{"compound": "decomposition of CH3CH(CH3)OH* to CH3CH(CH2)OH* + H* over Ru(0001) in the presence of coadsorbed cyclopentadienyl (Cp) at 1.9 nm⁻²", "system": "surface cell area 1.59 nm²", "method": "optB88-vdW//rev-vdW-DF2", "remark": "the same calculation in rev-vdW-DF2 missed its lab check on clean surfaces' barriers; any barrier to entering the layer is left out", "transition-state energy relative to the gas-phase reactant [eV]": 0.02}